{"compound": "methyl-terminated amorphous SiO₂ with residual OH (2.8 Si-CH₃ and 1.4 OH per nm²), a model of SiOCH", "system": "reaction Ru(chd)(CO)3 → Ru(chd)(CO)2* + CO (Ru(chd)(CO)3 = tricarbonyl(1,3-cyclohexadiene)ruthenium) at a full inhibitor layer of (dimethylamino)trimethylsilane (bound by SiMe3(NMe2) + H* → SiC3H9* + C2H7N; 0.7 per nm²), in-plane cell area 1.45 nm², pressure of the gas 10 Pa", "method": "transition-state theory on rev-vdW-DF2//r2SCAN+rVV10", "remark": "not checked against measurements; one patch of a glass that a learned potential made; the slab may have a lower form; with estimated vibrations", "activation energy of the reaction from the adsorbed state, from the local Arrhenius slope at 250 °C [eV]": 1.72, "lg(k/s⁻¹) for the reaction starting from the adsorbed state, 250 °C": -3.9, "base-10 logarithm of the reactive sticking coefficient, 250 °C": -17.5}
{"compound": "W (110), bare", "system": "reaction Hf(NMe2)4 → C8H23HfN4* + H* (by C-H scission; Hf(NMe2)4 = tetrakis(dimethylamido)hafnium) at a full inhibitor layer of ethanol (bound by EtOH → C2H5O* + ½ H2; 6.7 per nm²), in-plane cell area 1.48 nm², pressure of the gas 10 Pa", "method": "transition-state theory on optB88-vdW//r2SCAN+rVV10", "remark": "not checked against measurements; an unconfirmed saddle; the inhibitors move aside, over an unknown barrier; with estimated vibrations", "activation energy of the reaction from the adsorbed state, from the local Arrhenius slope at 250 °C [eV]": 2.18, "lg(k/s⁻¹) for the reaction starting from the adsorbed state, 250 °C": -12.5, "base-10 logarithm of the reactive sticking coefficient, 250 °C": -23.8}
{"compound": "amorphous HfO2 with 6.7 OH per nm²", "system": "reaction O-H* + HfCp(NMe2)3 → O-Hf(C5H5)(NMe2)2* + HNMe2 (HfCp(NMe2)3 = (cyclopentadienyl)tris(dimethylamido)hafnium) at a full inhibitor layer of bis(dimethylamino)dimethylsilane (bound by SiMe2(NMe2)2 + H* → SiC4H12N* + C2H7N; 1.7 per nm²), less one molecule per cell,, 1.19 nm² cell, gas at 10 Pa", "method": "transition-state theory on ωB97M-V//r2SCAN+rVV10", "remark": "not checked against measurements; from a constrained structure, not a true saddle; one patch of a glass that a learned potential made; with estimated vibrations", "activation energy of the reaction from the adsorbed state, from the local Arrhenius slope at 250 °C [eV]": 0.45, "lg(k/s⁻¹) for the reaction starting from the adsorbed state, 250 °C": 3.8, "base-10 logarithm of the reverse rate coefficient in s⁻¹ at 250 °C": 8.6, "base-10 logarithm of the reactive sticking coefficient, 250 °C": -1.2}
{"compound": "a-Al₂O₃ with an OH site density of 7.2 sites/nm²", "system": "reaction O-H* + MoCl5 → O-MoCl4* + HCl at a full inhibitor layer of butanoic acid (bound by nPrCOOH + OH* → C4H7O2* + H2O; 4.5 per nm²), less one molecule per cell,, in-plane cell area 1.11 nm², pressure of the gas 10 Pa", "method": "transition-state theory on optB88-vdW//r2SCAN+rVV10", "remark": "not checked against measurements; an unconfirmed saddle; one patch of a glass that a learned potential made; the reference layer relaxed to a lower form; the slab has a lower form; with estimated vibrations", "activation energy of the reaction from the adsorbed state, from the local Arrhenius slope at 400 °C [eV]": 1.97, "lg(k/s⁻¹) for the reaction starting from the adsorbed state, 400 °C": -1.5, "base-10 logarithm of the reactive sticking coefficient, 400 °C": -7.0}
{"compound": "bare Ru(0001)", "system": "reaction Hf(MeCp)2Me(OMe) → C14H19HfO* + H* (by C-H scission; Hf(MeCp)2Me(OMe) = methoxo(methyl)bis(methylcyclopentadienyl)hafnium) at a full inhibitor layer of bis(dimethylamino)dimethylsilane (bound by SiMe2(NMe2)2 → SiC6H17N2* + ½ H2; 1.9 per nm²), less one molecule per cell,, 1.57 nm² cell, gas at 10 Pa", "method": "transition-state theory on optB88-vdW//r2SCAN+rVV10", "remark": "not checked against measurements; with estimated vibrations", "activation energy of the reaction from the adsorbed state, from the local Arrhenius slope at 250 °C [eV]": 0.55, "lg(k/s⁻¹) for the reaction starting from the adsorbed state, 250 °C": 7.8, "base-10 logarithm of the reverse rate coefficient in s⁻¹ at 250 °C": 6.1, "base-10 logarithm of the reactive sticking coefficient, 250 °C": -0.1}
{"compound": "bare TiN(100)", "system": "reaction [C5H7O2]* + Ru(tmm)(CO)3 → [C5H7O2]Ru(tmm)(CO)2* + CO (Ru(tmm)(CO)3 = tricarbonyl(trimethylenemethane)ruthenium) at a full inhibitor layer of acetylacetone (enol) (bound by Hacac → C5H7O2* + ½ H2; 3.4 per nm²), less one molecule per cell,, 1.78 nm² cell, gas at 10 Pa", "method": "transition-state theory on optB88-vdW//r2SCAN+rVV10", "remark": "not checked against measurements; a structure isn't fully relaxed; from a constrained structure, not a true saddle; its electronic state is in doubt; with estimated vibrations", "activation energy of the reaction from the adsorbed state, from the local Arrhenius slope at 250 °C [eV]": 2.28, "lg(k/s⁻¹) for the reaction starting from the adsorbed state, 250 °C": -10.9}
{"compound": "amorphous Si₃N₄ film surface with NH₂ and NH site densities of 4.3 and 4.3 nm⁻², respectively", "system": "reaction N-H* + Hf(NO3)4 → N-Hf(NO3)3* + HNO3 at a full inhibitor layer of acetic acid (bound by AcOH + NH2* → C2H3O2* + NH3; 4.3 per nm²), in-plane cell area 1.16 nm², pressure of the gas 10 Pa", "method": "transition-state theory on rev-vdW-DF2//r2SCAN+rVV10", "remark": "not checked against measurements; from a constrained structure, not a true saddle; its edge-sharing tetrahedra may be unusually reactive; one patch of a glass that a learned potential made; the slab has a lower form; with estimated vibrations", "activation energy of the reaction from the adsorbed state, from the local Arrhenius slope at 250 °C [eV]": 1.89, "lg(k/s⁻¹) for the reaction starting from the adsorbed state, 250 °C": -5.1, "base-10 logarithm of the reverse rate coefficient in s⁻¹ at 250 °C": 12.6, "base-10 logarithm of the reactive sticking coefficient, 250 °C": -15.8}
{"compound": "hydroxylated monoclinic ZrO₂(1̄11) with 4.5 bridging OH nm⁻²", "system": "reaction O-[C3H9Si]* + MoO2Cl2 → O-MoO2Cl* + [C3H9Si]Cl at a full inhibitor layer of (dimethylamino)trimethylsilane (bound by SiMe3(NMe2) + H* → SiC3H9* + C2H7N; 3.0 per nm²), in-plane cell area 1.33 nm², pressure of the gas 10 Pa", "method": "transition-state theory on ωB97M-V//r2SCAN+rVV10", "remark": "not checked against measurements; from a constrained structure, not a true saddle; the top may be a constrained point on the way into the layer; with estimated vibrations", "activation energy of the reaction from the adsorbed state, from the local Arrhenius slope at 400 °C [eV]": 0.84, "lg(k/s⁻¹) for the reaction starting from the adsorbed state, 400 °C": 4.7, "base-10 logarithm of the reverse rate coefficient in s⁻¹ at 400 °C": 0.6, "base-10 logarithm of the reactive sticking coefficient, 400 °C": -11.0}
{"compound": "Cu (111), bare", "system": "reaction C6H4N3* + H2O → benzotriazole + OH* at a full inhibitor layer of benzotriazole (bound by benzotriazole → C6H4N3* + ½ H2; 4.7 per nm²), in-plane cell area 1.48 nm², pressure of the gas 10 Pa", "method": "transition-state theory on r2SCAN+rVV10", "remark": "this method missed its lab check on layers' densities and losses; includes a rearrangement of the surface", "activation energy of the reaction from the adsorbed state, from the local Arrhenius slope at 250 °C [eV]": 0.03, "log10 of the forward prefactor in s⁻¹ at 250 °C, with the adsorbed state as the initial state": 13.2, "lg(k/s⁻¹) for the reaction starting from the adsorbed state, 250 °C": 12.9}
{"compound": "Mo (110), bare", "system": "reaction InMe3 → InMe2* + Me* (InMe3 = trimethylindium) at a full inhibitor layer of butanethiol (bound by BuSH → C4H9S* + ½ H2; 5.9 per nm²), less one molecule per cell,, in-plane cell area 1.54 nm², pressure of the gas 10 Pa", "method": "transition-state theory on optB88-vdW//r2SCAN+rVV10", "remark": "not checked against measurements; from a constrained structure, not a true saddle; the inhibitors move aside, over an unknown barrier; the top may be a constrained point on the way into the layer; with estimated vibrations", "activation energy of the reaction from the adsorbed state, from the local Arrhenius slope at 250 °C [eV]": 0.71, "lg(k/s⁻¹) for the reaction starting from the adsorbed state, 250 °C": 4.2, "base-10 logarithm of the reactive sticking coefficient, 250 °C": -7.6}